r²SCAN+rVV10 predicts that Er$_{5}$As$_{4}$Se (Immm) has a D$_{calc}$ of 8.67 g cm⁻³, a formation energy with respect to competing phases of 3 meV/atom and a total density of states (TDOS) at E$_{F}$ of 0.17 per eV per atom.
r²SCAN+U gives NaSr9Fe5Mo5O30 (I-4) a D$_{calc}$ of 5.52 g cm⁻³ and a formation energy with respect to competing phases of 20 meV/atom.
r²SCAN+rVV10 predicts that ZnInAsSe (Pmn2$_{1}$) has a D$_{calc}$ of 5.48 g cm⁻³, a formation energy with respect to competing phases of 31 meV/atom and an E$_{coh}$ of 3.08 eV atom⁻¹.
r²SCAN+rVV10 predicts that franklinite (ZnFe$_{2}$O$_{4}$) has a magnetic moment of 0.0 μB per atom.
DFT-r2SCAN gives a (010)-oriented surface of Ca$_{2}$AuSi$_{3}$ (Fmmm) a surface formation energy of 1.2 J/m2.
DFT-HSE06 gives Ba3AlN3 (P63/m) a calculated band gap of 1.1 eV.
r²SCAN+rVV10 predicts that the (100) surface of Na7Al2Sb5 (P21/m) has a surface formation energy of 0.4 J/m2.
DFT-r2SCAN predicts that Sc$_{8}$OsIn$_{23}$ (P4/mmm) has a G of 31 GPa and a Young's modulus of 81 GPa.